First-principles data

ZnGa2Te4(100)/cubic GeTe(100) interface by r2SCAN+rVV10 with HSE06 band edges → valence band offset of ZnGa2Te4 with respect to GeTe -0.430 eV, conduction band offset of ZnGa2Te4 with respect to GeTe 0.828 eV
ZrOS(110)/Tm2O3(110) interface by r2SCAN+rVV10 with HSE06 band edges (remark: 4f levels left out) → valence band offset of ZrOS with respect to Tm2O3 1.63 eV, conduction band offset of ZrOS with respect to Tm2O3 -0.532 eV
Si2N2O(100)/hexagonal CuAlO2(11-20) interface by r2SCAN+rVV10 with HSE06 band edges → valence band offset of Si2N2O with respect to CuAlO2 -0.288 eV, conduction band offset of Si2N2O with respect to CuAlO2 2.86 eV
AlInAs2(001) [zincblende (100)]/MgO(100) interface by r2SCAN+rVV10 with HSE06 band edges → valence band offset of AlInAs2 with respect to MgO 2.67 eV, conduction band offset of AlInAs2 with respect to MgO -2.63 eV
F-43m ScNiSb(110) on F-43m GaSb(110) by r2SCAN+rVV10 with HSE06 band edges → valence band offset of ScNiSb with respect to GaSb 0.361 eV, conduction band offset of ScNiSb with respect to GaSb 0.107 eV
P4/nmm CaHBr(001) on Amm2 KNbO3(010), fit 3 by r2SCAN+rVV10 with HSE06 band edges → valence band offset of CaHBr with respect to KNbO3 0.597 eV, conduction band offset of CaHBr with respect to KNbO3 2.46 eV
Cu2CdSiSe4(010)/AgCuS(100) interface by r2SCAN+rVV10 with HSE06 band edges → valence band offset of Cu2CdSiSe4 with respect to AgCuS -0.463 eV, conduction band offset of Cu2CdSiSe4 with respect to AgCuS -0.0179 eV
AlInP2(001) [zincblende (100)]/Sr2Sn(001) interface by r2SCAN+rVV10 with HSE06 band edges → valence band offset of AlInP2 with respect to Sr2Sn -0.779 eV, conduction band offset of AlInP2 with respect to Sr2Sn 0.880 eV
P63/mmc LiNbO2(0001) on R-3c Ga2O3(0001) by r2SCAN+rVV10 with HSE06 band edges → valence band offset of LiNbO2 with respect to Ga2O3 3.30 eV, conduction band offset of LiNbO2 with respect to Ga2O3 1.02 eV
CsF(110)/TiO2(110) (P42/mnm) interface, coincidence cell 2 by r2SCAN+rVV10 with HSE06 band edges → valence band offset of CsF with respect to TiO2 -0.918 eV, conduction band offset of CsF with respect to TiO2 3.05 eV
KTbS2(0001)/TbAsO4(100) interface by r2SCAN+rVV10 with HSE06 band edges (remark: 4f levels left out) → valence band offset of KTbS2 with respect to TbAsO4 5.37 eV, conduction band offset of KTbS2 with respect to TbAsO4 2.51 eV
BaZnO2(0001)/CuInO2(01-12) interface, coincidence cell 2 by r2SCAN+rVV10 with HSE06 band edges → valence band offset of BaZnO2 with respect to CuInO2 -0.895 eV, conduction band offset of BaZnO2 with respect to CuInO2 1.40 eV
6H SiC(0001)B/tetragonal ZrO2(101) interface by r2SCAN+rVV10 with HSE06 band edges → valence band offset of SiC with respect to ZrO2 2.55 eV, conduction band offset of SiC with respect to ZrO2 -0.233 eV
KLaO2(0001)/cubic ZrO2(111) interface by r2SCAN+rVV10 with HSE06 band edges → valence band offset of KLaO2 with respect to ZrO2 3.96 eV, conduction band offset of KLaO2 with respect to ZrO2 4.09 eV
Mg3P2(110)/AlAs(110) interface by r2SCAN+rVV10 with HSE06 band edges → valence band offset of Mg3P2 with respect to AlAs -0.859 eV, conduction band offset of Mg3P2 with respect to AlAs -0.608 eV
R-3m YOF(0001) on R-3c TeO3(0001) by r2SCAN+rVV10 with HSE06 band edges → valence band offset of YOF with respect to TeO3 2.22 eV, conduction band offset of YOF with respect to TeO3 5.74 eV
Sn2S3(001)/cubic ZrO2(111) interface by r2SCAN+rVV10 with HSE06 band edges → valence band offset of Sn2S3 with respect to ZrO2 2.82 eV, conduction band offset of Sn2S3 with respect to ZrO2 -0.951 eV
I4/mmm Bi2O2Se(112) on R-3m YOF(0001), fit 2 by r2SCAN+rVV10 with HSE06 band edges → valence band offset of Bi2O2Se with respect to YOF 2.34 eV, conduction band offset of Bi2O2Se with respect to YOF -3.38 eV
SnWO4(010)/monoclinic HfZrO4(102) [ferroelectric hafnia (210)] interface, coincidence cell 2 by r2SCAN+rVV10 with HSE06 band edges → valence band offset of SnWO4 with respect to HfZrO4 1.72 eV, conduction band offset of SnWO4 with respect to HfZrO4 -2.22 eV
Rb2CaH4(001)/Lu2O3(100) interface by r2SCAN+rVV10 with HSE06 band edges → valence band offset of Rb2CaH4 with respect to Lu2O3 0.877 eV, conduction band offset of Rb2CaH4 with respect to Lu2O3 -0.412 eV
Ama2 Sr2GeSe4(010) on P42/mnm GeO2(100) by r2SCAN+rVV10 with HSE06 band edges → valence band offset of Sr2GeSe4 with respect to GeO2 3.21 eV, conduction band offset of Sr2GeSe4 with respect to GeO2 2.09 eV
HfS2(0001)/BaGeO3(001) interface by r2SCAN+rVV10 with HSE06 band edges → valence band offset of HfS2 with respect to BaGeO3 0.00423 eV, conduction band offset of HfS2 with respect to BaGeO3 -3.65 eV
Zr3GeO8(101)/As2Te3(001) interface by r2SCAN+rVV10 with HSE06 band edges → valence band offset of Zr3GeO8 with respect to As2Te3 -2.90 eV, conduction band offset of Zr3GeO8 with respect to As2Te3 2.15 eV
hexagonal MoTe2(0001)/RuTe2(111) interface by r2SCAN+rVV10 with HSE06 band edges → valence band offset of MoTe2 with respect to RuTe2 0.525 eV, conduction band offset of MoTe2 with respect to RuTe2 1.03 eV
Li2O(111)/BAs(111)B interface by r2SCAN+rVV10 with HSE06 band edges → valence band offset of Li2O with respect to BAs -4.76 eV, conduction band offset of Li2O with respect to BAs 0.155 eV
Ba3V2O8(0001)/Ta3N5(110) interface by r2SCAN+rVV10 with HSE06 band edges → valence band offset of Ba3V2O8 with respect to Ta3N5 -2.80 eV, conduction band offset of Ba3V2O8 with respect to Ta3N5 0.310 eV
BAs(100)/AgInTe2(001) interface by r2SCAN+rVV10 with HSE06 band edges → valence band offset of BAs with respect to AgInTe2 0.691 eV, conduction band offset of BAs with respect to AgInTe2 1.65 eV
TlAgTe(001)/c-BN(111)B interface by r2SCAN+rVV10 with HSE06 band edges → valence band offset of TlAgTe with respect to BN 1.40 eV, conduction band offset of TlAgTe with respect to BN -3.51 eV
LaOF(100)/SnO2(100) interface by r2SCAN+rVV10 with HSE06 band edges → valence band offset of LaOF with respect to SnO2 0.489 eV, conduction band offset of LaOF with respect to SnO2 4.03 eV
CaS(100)/PtP2(100) interface by r2SCAN+rVV10 with HSE06 band edges → valence band offset of CaS with respect to PtP2 -0.493 eV, conduction band offset of CaS with respect to PtP2 1.15 eV
SiSe2(100)/WSe2(0001) interface by r2SCAN+rVV10 with HSE06 band edges → valence band offset of SiSe2 with respect to WSe2 -1.11 eV, conduction band offset of SiSe2 with respect to WSe2 0.127 eV
ZnSnAs2(100)/CaS(100) interface by r2SCAN+rVV10 with HSE06 band edges → valence band offset of ZnSnAs2 with respect to CaS 2.09 eV, conduction band offset of ZnSnAs2 with respect to CaS -0.667 eV